Relaxed structures from a DFT study of a free-standing (100) film of 6 cation layers cut from monoclinic (P21/c) HfO2; with 1 × (O added as a peroxide) on each face per 27 Å² cell

They can include metastable forms, forms that only their symmetry keeps from distorting, and reference structures, such as a clean host or a free molecule. Many lattices were held, and may come from another functional. Learned potentials proposed many of the starting structures, and made any amorphous part.

A film (12 Hf and 26 O atoms), relaxed in r2SCAN+rVV10:
38
Lattice="5.1829 0 0 0 5.2489 0 0 0 29.2" pbc="T T F"
O 0.589 3.939 6.987
O 1.975 3.782 7.504
O 1.075 1.225 7.593
Hf 0.313 2.779 8.561
Hf 2.318 0.237 8.659
O 3.895 1.486 9.328
O 3.926 4.095 9.414
O 1.249 4.216 9.968
O 1.391 1.574 10.087
Hf 4.962 0.25 10.807
Hf 2.843 2.9 10.814
O 4.378 2.039 11.806
O 3.406 4.683 11.831
O 0.803 0.197 12.587
O 1.786 2.84 12.582
Hf 0.222 1.995 13.585
Hf 2.373 4.618 13.6
O 3.838 0.67 14.443
O 3.934 3.28 14.441
O 1.333 0.779 14.992
O 1.248 3.402 14.973
Hf 2.807 2.066 15.828
Hf 4.976 4.698 15.837
O 3.375 3.878 16.803
O 4.31 1.19 16.888
O 1.673 2.113 17.557
O 0.707 4.61 17.645
Hf 0.25 1.176 18.641
Hf 2.43 3.757 18.568
O 3.855 2.411 19.275
O 1.83 0.141 19.686
O 4.425 0.075 20.229
O 1.415 2.734 20.177
Hf 3.002 1.443 20.973
Hf 0.475 4.164 21.295
O 4.278 2.812 21.871
O 1.288 0.737 22.205
O 2.325 4.902 22.213
